- Cl5MnTl3 [I4/mcm]: PET-OMat-S (machine-learned potential) volume 30.6 Å³/atom
- Al3Ga3Sb4As2 [P3m1]: LDA (remark: doubtful: it includes the strain energy of another functional's geometry) formation energy -0.19 eV/atom